Computed values

## BaCuSi [P4/nmm], (100) surface, 4.2 Å film
DFT (PBEsol) results
surface energy σ: 0.8 J m⁻²

## trigonal AcCuTeO6(11-20) surface [P312], 10.4 Å thick film
r2SCAN meta-GGA results
⟨dNN⟩: 1.935 Å
film thickness measured between the outermost atomic centers: 9.553 Å
shortest nearest-neighbor distance: 1.780 Å

## tetragonal FeAl3 (iron trialuminide) [P42/mnm], (001) surface plane, 12.6 Å thick film
HSEsol results
CBM depth below vacuum: 3.5 eV

## tetragonal LaPt2SnP(110) surface [P4/nmm], 8.9 Å thick film
HISS results
remark: doubtful: it includes the strain energy of another functional's geometry
surface energy σ: 1.0 J m⁻²

## AlB2-type hafnium diboride, Li-for-Hf substitution, 1/8 substitution
DFT-LDA results
density of states within about 0.4 eV of the Fermi energy: 0.140 states/eV per atom

## SnPtS2Se2, neutral vacancy on the Se sublattice (next to 1 Pt and 2 Sn) in a sheet, periodic cell with 36 atoms
HISS+SOC results
theoretical largest eigenvalue gap in the neighborhood of the Fermi level: 2.010 eV
theoretical occupied-unoccupied gap: 2.010 eV

## rhombohedral Pd3Sn4(10-11) surface [R-3m], 3.7 Å thick film
SevenNet-0 (machine-learned potential) results
surface energy σ: 0.5 J m⁻²

## monoclinic Pd3Ni3Ag2Sn4 [P2/m], neutral vacancy on the Sn sublattice (site 2 of 2), vs. pure elements, 24 atoms/cell
HSE06 hybrid DFT results
remark: doubtful: it includes the strain energy of another functional's geometry
ΔEf: 2.3 eV

## Y2SnC [R-3m], (11-20) surface, 7.2 Å film
DFT-LDA results
theoretical bandgap energy: 0.0 eV

## hexagonal Ti4AlCN2 [P63/mmc]
DFT (PBEsol) results
formation enthalpy: -1.4 eV/atom

## trigonal YIrZn [P31m], Sc-for-Y substitution, 1/9 substitution
HSE06 hybrid DFT results
remark: doubtful: it includes the strain energy of another functional's geometry
ΔE_sub: 0.1 eV

## tetragonal La3Zn2 [I4/mmm]
DFT (PBEsol) results
wavenumber of the lowest-lying optical phonon at the Brillouin zone centre (negative if imaginary): 51.30 cm^-1